DFT results

PET-OMat-S (machine-learned potential) gives cadmium on the thallium site (CdTl) in Tl₂ZrBr₆ (R3̄, #148) (on 1 of 8 sublattice sites) (remark: doubtful: it includes the strain energy of another functional's geometry) a substitution energy of 1.15 eV.
r2SCAN+SOC gives Y4SeS2 (R-3m) a density of states within about 0.4 eV of the Fermi level of 0.534 states/eV per atom.
HSE06 hybrid DFT predicts that a neutral Se interstitial in PbCd5Se6 (R3) (24-atom cell) has a theoretical widest gap near the Fermi level of 1.329 eV and a theoretical gap between filled and empty levels of 1.329 eV.
vdW-DF3-opt2 gives Ag₂CuAl(110) surface (P4mm, #99) (8.5 Å thick) a work function of 4.66 eV.
r2SCAN meta-GGA gives FePt₃Ni₂ (P1̄, #2) a density of states within about 0.4 eV of the Fermi level of 0.765 states/eV per atom, a spin polarisation near the Fermi level of -56.09 % and a largest spin moment on one atom of 3.388 μB.
DFT (PBEsol) predicts that KBaSb (P6₃/mmc, #194) has an elastic constant C33 of 48.21 GPa, an elastic constant C44 of 16.39 GPa, a Poisson's ratio (Hill average) of 0.257, a longitudinal speed of sound in a polycrystal of 3.167 km/s, a transverse speed of sound in a polycrystal of 1.810 km/s and an elastic Debye temperature of 179.1 K.
vdW-DF-cx predicts that a (001)-cut slab of Ca₂ScO₃ (~10 Å slab cut parallel to {110} of the cubic parent structure, with Sr occupying the outermost Ca sites) has a density of states within about 0.2 eV of the Fermi level of 0.257 states/eV per atom.
mBEEF gives Ag₃Te(0001) surface (P6₃/mmc, #194) (9.5 Å thick) a density of states within about 0.2 eV of the Fermi level of 0.233 states/eV per atom.
HSE06 hybrid DFT predicts that Mg₄ZnCdO₆ (Pm, #6) has a mean electron mass of 0.29 electron masses.
SevenNet-l3i5 (machine-learned potential) gives Na₂AgAsS₄(100) surface (I4̄, #82) (3.5 Å thick) a surface energy of 0.16 J/m².
HSE06 hybrid DFT predicts that the (110) surface of MgNbPt2 (P4/mmm) (8.1 Å film) has a theoretical band gap of 0.00 eV.
r2SCAN+D3(BJ) gives MgCd₂Cl₆ (C2/m, #12) an energy of formation of -1.68 eV per atom.
HSE06 hybrid DFT gives In₂S₃ (P1̄, #2) a theoretical widest gap near the Fermi level of 2.226 eV and a theoretical gap between filled and empty levels of 2.226 eV. In the lab, In2S3 (β, I41/amd) shows a band gap of 2.1 eV (indirect).
HSE06 hybrid DFT gives PdNi₄S₈(001) surface (F4̄3m, #216) (9.4 Å thick) a density of states within about 0.2 eV of the Fermi level of 0.390 states/eV per atom.
PET-OMat-S (machine-learned potential) predicts that Pt8AgAu (P2/m) has an energy of formation of -0.01 eV per atom.
DFT (PBEsol) predicts that zinc on the copper site (ZnCu) in Ti₄Cu₂O (Fd3̄m, #227) (on 1 of 8 sublattice sites) has a density of states within about 0.4 eV of the Fermi level of 0.882 states/eV per atom, a net spin moment of the cell of 0.000 μB and a largest spin moment on one atom of 0.000 μB.
WC gives the (110) surface of Nb5Ru3 (P4/mmm) (6.7 Å film) a density of states within about 0.2 eV of the Fermi level of 1.035 states/eV per atom.
HISS predicts that AuAlS₂(110) surface (P2/c, #13) (15.7 Å thick) has a theoretical band gap of 2.02 eV.
HISS gives KCuS(001) surface (Pnma, #62) (6.2 Å thick) an electron affinity of 1.13 eV.
r2SCAN+D3(BJ) gives a neutral native indium interstitial (Inᵢ) in In₄Se₃S (Imm2, #44) (cell size N_atoms = 32) (remark: doubtful: the cells may differ in a second way, such as a distortion that only some of them made, so their differences needn't come from the stated change) a largest shift of a host atom of 1.229 Å.
mBEEF gives a neutral W vacancy in WMo7 (P4/mmm) (32-atom cell) (remark: doubtful) a density of states within about 0.4 eV of the Fermi level of 0.588 states/eV per atom.
DFT (PBEsol) predicts that HfPdCu(110) surface (P4/mmm, #123) (4.7 Å thick) has a surface energy of 1.73 J/m².
r2SCAN meta-GGA predicts that Ca3Ni4Si4 (I-43m) has a lattice constant a of 7.151 Å.
HSE12 gives Ti₂CuAl₄ (R3m, #160) a theoretical band gap of 0.00 eV.